Calculated properties

formula, symmetry, case, functional, work function [eV]
RhGa4, P-421c, "(001) slab, 6.5 Å film", HSE12, 4.50
FePt4Pd4, I4/mmm, "(110) slab, 11.6 Å film", r2SCAN meta-GGA, 5.11
Mg4Ag5Bi, P4/mmm, "(110) slab, 9.5 Å film", r2SCAN meta-GGA, 3.98
Ti2Al3, I4/mmm, "(100) slab, 7.0 Å film", HSE06 hybrid DFT, 3.51
Hf4Se, I-42d, "(100) slab, 12.4 Å film", r2SCAN meta-GGA, 3.18
VCr5, Cmmm, "(010) slab, 12.0 Å film", r²SCAN+rVV10, 4.93
Rh4Pt5Zn, P4/mmm, "(101) slab, 5.4 Å film", BEEF-vdW, 5.33
Pd2AgSn2, P-3m1, "(10-10) surface, 3.9 Å film", MS-B86bl, 4.32